First-principles data

Formula  Symmetry  Method  Surface formation energy [J/m^2]
Al$_{4}$Au$_{3}$Si$_{2}$Th$_{2}$(150)  Cmmm, orthorhombic  DFT-r2SCAN  1.34